{"compound": "orthorhombic NiRh3", "space_group": "Cmcm", "method": "r2SCAN", "energy of formation [eV/atom]": 0.03}
{"compound": "hexagonal Ti5MoSb3", "space_group": "P63/mcm", "method": "r2SCAN", "energy of formation [eV/atom]": -0.39}
{"compound": "cubic Zn2InCl5", "space_group": "Fd-3m", "method": "r²SCAN+rVV10", "energy of formation [eV/atom]": -1.31}
{"compound": "tetragonal Cs3ZnF5", "space_group": "I4/mcm", "method": "r2SCAN", "energy of formation [eV/atom]": -2.83}
{"compound": "cubic CoTeSe", "space_group": "P213", "method": "r2SCAN", "energy of formation [eV/atom]": -0.23}
{"compound": "LiPa2TaO8", "space_group": "P2", "method": "r2SCAN", "energy of formation [eV/atom]": -3.45}
{"compound": "Cs2KYH6", "space_group": "R-3m", "method": "r2SCAN", "energy of formation [eV/atom]": -0.36}
{"compound": "hexagonal Ni2GeAs", "space_group": "P-6m2", "method": "r2SCAN", "energy of formation [eV/atom]": -0.28}
{"compound": "orthorhombic Co3B4", "space_group": "Immm", "method": "r2SCAN", "energy of formation [eV/atom]": -0.11}
{"compound": "tetragonal NaNb6Ge6Sb6", "space_group": "P4/nmm", "method": "r²SCAN+rVV10", "energy of formation [eV/atom]": -0.38}
{"compound": "tetragonal Sc2MgC", "space_group": "P4/nmm", "method": "r2SCAN", "energy of formation [eV/atom]": -0.35}
{"compound": "hexagonal ordered Mg0.8Cd0.2Te", "space_group": "P63/mmc", "method": "HSE06+D3", "energy of formation [eV/atom]": -0.90}